DFT results

Compound & Symmetry & Case & Method & Remark & Vacuum work function [eV] \\
\hline
hexagonal Sn$_{2}$Cu$_{2}$Pd & P$\bar{6}$m2, no. 187 & (11$\bar{2}$0) slab, 6.6 Å film & DFT-PBEsol & - & 4.64 \\
MgHfZrAg & P4mm & (110) surface, 4.5 Å film & DFT-HSE06 & - & 3.52 \\
PtCa$_{2}$P & - & (010) slab, about 9 Å thick (on the ordered crystal's own axes), with Sr for the outermost Ca & DFT-r2SCAN & - & 2.68 \\
trigonal Ga$_{2}$Zn$_{2}$YSr & P$\bar{3}$m1, no. 164 & (11$\bar{2}$0) slab, 4.4 Å film & DFT-PBEsol & - & 3.52 \\
tetragonal Zn$_{5}$Au$_{2}$Co & I4/mmm, no. 139 & (100) slab, 5.9 Å film & DFT-r2SCAN & - & 4.59 \\
Zr3NbS8 & R-3m & sheet, 1 layer & rVV10 & - & 5.54 \\
TiAu4 & I4/m & (100) surface, 6.5 Å film & DFT-HSE06 & - & 4.90 \\
YWO4 & C2/c & (010) surface, 16.4 Å film & SG4 & - & 3.40 \\
Ta2W9Mo & - & (10-10) film, about 8 Å thick ({211} on the underlying cubic axes), with Co for the outermost W & DFT-HSE06 & doubtful & 4.14 \\
Pd8Si2P & C2/m & (110) surface, 7.7 Å film & HSEsol & - & 4.60 \\
monoclinic InTi$_{3}$N & C2/m, no. 12 & (100) slab, 8.9 Å film & DFT-r2SCAN & - & 3.92 \\
orthorhombic In$_{4}$ZnCa & Cmcm, no. 63 & (110) slab, 13.0 Å film & HISS & - & 3.69 \\